Simulation summary

- CoHf5Os4 in P4/mmm: PBEsol volume 16 Å³/atom
- SeZr3 in Cmcm: HISS volume 21 Å³/atom